First-principles data

Pd at the (20-21)[1-210] symmetric tilt grain boundary in hcp Ru, substituting on the most open Ru site, one solute atom per 0.72 nm² by r2SCAN meta-GGA (remark: this method missed its lab check) -> segregation energy ΔE<sub>seg</sub> from a bulk Ru substitutional site (negative if bound) -0.58 eV